Calculated properties

With HSE06, we obtain for Sr4BiTe2Br (I4/mmm) (remark: without LO-TO splitting) a highest-frequency Γ mode without LO–TO splitting of 125 cm⁻¹.

Calculations on Pd₂AuZn₃ (P4/mmm) with PBEsol yield a DOS near EF (about ±0.2 eV) of 0.269 states/eV per atom, a GH of 40.45 GPa, an aggregate Young's modulus Y (VRH) of 111.8 GPa, a C11 of 203.2 GPa, a C12 of 120.8 GPa and a C13 of 150.0 GPa.

Calculations on SrIn₂Se₄ (I422) (keeping the CaIn₂Se₄ lattice) with r2SCAN yield a static εr of 11.7.

With HSE06, we obtain for CaAuInGa (C2/m) a calculated band gap Eg of 0.00 eV.

Calculations on Ga₂B₂P₃Sb (R3m) with PBEsol yield a C13 of 43.66 GPa, a C33 of 239.7 GPa, a C44 of 58.95 GPa, a ν (Hill average) of 0.222, a Vickers hardness (empirical model) of 10.34 GPa and a polycrystalline longitudinal sound velocity of 6.525 km s⁻¹.

Calculations on RuNiCu (P4mm) with SevenNet-0 (machine-learned potential) yield a C44 of 57.85 GPa, a ν (Hill average) of 0.404, a polycrystalline longitudinal sound velocity of 5.059 km s⁻¹, a vt (polycrystal) of 2.033 km s⁻¹ and a Debye temperature ΘD from the average sound velocity of 296.4 K.

Calculations on Ga₂AlBP₄ (R3m) with r2SCAN yield a volume of 18.2 Å³/atom.

With HSE06, we obtain for HfMo₂PtS₈ (C2/m) a volume of 20.2 Å³/atom.

With PET-OMAD-S (machine-learned potential), we obtain for Ga₃Al₂P₃Sb₂ (R3m) a GH of 33.12 GPa, an aggregate Young's modulus Y (VRH) of 84.97 GPa, a C11 of 110.0 GPa, a C12 of 42.47 GPa, a C13 of 38.18 GPa and a C33 of 129.8 GPa.

With r2SCAN+D4, we obtain for BaSrCa2O2Te2 (P3m1) (+3.6% biaxial strain in the (0001) plane) a ΔE vs. the undeformed cell of 11.79 meV/atom and an avg. in-plane stress (+ = tension) of 1.686 GPa.

With PET-OMAD-S (machine-learned potential), we obtain for In2Al3N5 (R-3m) (+1% uniaxial strain along [11-20]) an average lattice thermal conductivity at room temperature of 8.954 W/mK, a κ_lat ⊥ c at room temperature of 10.31 W/mK, a c-axis lattice thermal conductivity at room temperature of 6.246 W/mK and a κl,avg (300 K, no isotope scattering) of 8.962 W/mK.

Calculations on Ag₃VS₃Se (R3m) with PET-OMat-S (machine-learned potential) yield a C44 of 17.46 GPa, a ν (Hill average) of 0.259, a polycrystalline longitudinal sound velocity of 3.215 km s⁻¹, a vt (polycrystal) of 1.833 km s⁻¹ and a Debye temperature ΘD from the average sound velocity of 199.8 K.